Task: estimate the r2SCAN result for WMo5Al2 (P-4m2).
Answer: lattice constant a 4.940 Å and lattice constant c 4.972 Å

Q: What does N12-SX give for Cs4KH5 (R-3m)?
A: The calculated band gap is 3.3 eV.

Q: What does r2SCAN give for Ge substituting for As (6-fold site) in SrAs3 (C2/m) (2.08% Ge)?
A: The lattice constant a is 9.673 Å, the lattice constant b is 7.693 Å, the lattice constant c is 5.940 Å, the mean distance from the doped site to its 2 nearest neighbours is 2.471 Å and the change in volume per atom is -0.070 %.

Task: estimate the HSEsol result for the (100) surface plane of cesium potassium sulfide (CsKS) (P4/nmm, #129) (10.1-Å-thick slab).
Answer: ionization energy 3.4 eV

Q: What does PBEsol give for O6 S2 Sm6 Te1 (P-31m, #162)?
A: The largest spin moment on one atom is 5.073 μB.

Q: What does optPBE-vdW give for F$_{O}$ (2-fold site) in H4 O4 P2 Zn1 (Pmma, #51) (1-in-16 replacement) (remark: doubtful: it includes the strain energy of another functional's geometry)?
A: The substitution energy is 2.2 eV.

Task: estimate the HSE06 result for the (11-20) surface plane of lanthanum rhodium selenide (La$_2$RhSe) (R-3m, #166) (6.2-Å-thick slab).
Answer: work function 3.0 eV

Task: estimate the r2SCAN result for the La-Rh-Zn compound La$_2$Rh$_2$Zn (C2/c, #15).
Answer: volume 22 Å³/atom

Q: What does HSE06 give for the (100) surface plane of W-Mo-Cr compound WMoCr (P4/nmm, #129) (9.1-Å-thick slab)?
A: The calculated band gap is 0.0 eV.

Task: estimate the SevenNet-0+D3(BJ) (machine-learned potential) result for Au$_{Zn}$ in barium zinc arsenide (Ba$_2$ZnAs$_2$) (C2/c, #15) (1-in-6 replacement).
Answer: substitution energy 0.5 eV

Q: What does GAM give for the (001) surface plane of titanium vanadium silicide (TiVSi$_4$) (C2/m, #12) (21.2-Å-thick slab) (remark: doubtful: it includes the strain energy of another functional's geometry)?
A: The surface energy is 2.1 J/m2.

Q: What does MVS give for the (11-20) surface of CdZn2S2Se (R3m) (7.9 Å film)?
A: The ionization energy is 6.4 eV.